At the DFT (PBEsol) level, cubic As1 P3 Rh4 Zr4 (#215) shows a K_0 of 172 GPa. At the PET-MAD-S 1.6 (machine-learned potential) level, rhombohedral Al3 Mg2 Rh1 (#166) shows a K_0 of 87 GPa. At the DFT (PBEsol) level, hexagonal Ge2 Os3 Sc3 Si1 (#189) shows a K_0 of 186 GPa. At the DFT-LDA level, orthorhombic Ga1 V1 (#65) shows a K_0 of 178 GPa. At the DFT (PBEsol) level, orthorhombic C1 Ge2 Si1 Sn4 (#38) shows a K_0 of 60 GPa. At the DFT (PBEsol) level, trigonal Be1 Mg1 S4 Zn2 (#156) shows a K_0 of 75 GPa. At the PET-OMat-S (machine-learned potential) level, tetragonal Ca2 La1 Ni1 Sr1 (#123) shows a K_0 of 25 GPa. At the PET-OMAD-S (machine-learned potential) level, tetragonal Be1 Br4 Li2 (#121) shows a K_0 of 13 GPa. At the HSEsol level, MgPtPdSn (F-43m) shows a K_0 of 148 GPa. According to r2SCAN meta-GGA, tetragonal Ag1 Fe2 Ni3 (#123) (remark: doubtful: it relaxed to a cell whose proportions differ from the given one's by over 8%) has a K_0 of 161 GPa. According to DFT (PBEsol), cubic Ag1 Pt1 Ti6 (#200) has a K_0 of 152 GPa. According to DFT (PBEsol), Cu2InAlOSe3 (P1) has a K_0 of 72 GPa. At the DFT (PBEsol) level, rhombohedral Al2 O6 Sn1 Sr1 (#148) shows a K_0 of 115 GPa. According to DFT (PBEsol), rhombohedral Ge4 Ni1 Pd2 (#166) has a K_0 of 129 GPa. According to DFT (PBEsol), La2PtNiZn4 (Amm2) has a K_0 of 84 GPa. According to PET-OMAD-S (machine-learned potential), rhombohedral N2 Ta1 Y1 (#166) has a K_0 of 240 GPa. At the rVV10 level, rhombohedral Cl6 Li2 Re1 (#148) shows a K_0 of 20 GPa. According to DFT (PBEsol), monoclinic Cd1 O2 S2 Zn3 (#5) has a K_0 of 99 GPa. At the SevenNet-l3i5 (machine-learned potential) level, orthorhombic Cd1 Lu1 N1 O1 (#51) shows a K_0 of 110 GPa. At the DFT (PBEsol) level, hexagonal Hf6 S1 Se5 (#189) shows a K_0 of 141 GPa. According to DFT (PBEsol), hexagonal Al3 Pd2 Y1 (#191) has a K_0 of 124 GPa. According to DFT (PBEsol), orthorhombic Ba1 P4 Ru4 Sr1 (#65) has a K_0 of 98 GPa. According to MACE-MPA-0 (machine-learned potential), orthorhombic ordered AlAs0.25P0.75 (#25) has a K_0 of 94 GPa. At the PET-OMat-S (machine-learned potential) level, hexagonal Cu1 Ge1 Ta1 (#194) shows a K_0 of 157 GPa.